Simulation summary

With DFT (LDA), we obtain for a (010) film of CaInBr3 (about 14 Å thick, with Li for the outermost In) an E<sub>vac</sub> − E<sub>VBM</sub> of 6.25 eV.